Task: estimate the learned potential, on a structure that it relaxed and DFT didn't result for O₄RhZn₂ (101) (Imma, no. 74) (slab: large).
Answer: OH adsorption energy from a machine learning potential (structure relaxed with that potential, not DFT) 0.32 eV, OOH adsorption energy from a machine learning potential (structure relaxed with that potential, not DFT) 3.66 eV and OH adsorption energy minus OOH adsorption energy from a machine learning potential on its own optimised structure without DFT reoptimisation -3.35 eV

Q: What does learned potential, on a structure that it relaxed and DFT didn't give for the (0001) surface of Zr24Ti8InPb18C16As (P3m1) (slab: large)?
A: The OH adsorption energy from a machine learning potential (structure relaxed with that potential, not DFT) is 0.81 eV.